Computed values

VS2 (Pa-3), on the lattice of MnS2
functional: HSE06
theoretical bandgap energy: 1.82 eV

ordered W0.5Mo0.5Pt (I4/mmm)
functional: r2SCAN
DOS within ~0.2 eV of EF: 0.719 states/eV per atom
mean Fermi velocity ⟨vF⟩: 4.015 10⁵ m/s
direction-averaged Drude plasma frequency: 5.168 eV
ħω_p,ab: 5.046 eV
ωp ∥ c: 5.404 eV
direction-averaged ρλ: 9.537 10⁻¹⁶ Ω m²

CsSnSb (P3m1)
functional: r2SCAN+rVV10
average volume per atom: 40.8 Å³ per atom

CaAuBi (P6_3mc), lattice fixed to that of CaAuSb
functional: r2SCAN
lowest optical phonon frequency at Γ (imaginary shown as negative): 50.45 1/cm